First-principles data

GGA-PBEsol run on Ba2Cu2CoO2Se2 (I4/mmm) finished: volume = 17.5 Å³/atom
HSE run on Ba2HO3Ti (Immm, #71) finished: volume = 15.2 Å³/atom